Compound & Theory & Spacing [Å] \\
\hline
W(110) on baddeleyite-structured HfO2(−111) & r²SCAN+rVV10 & 1.56 \\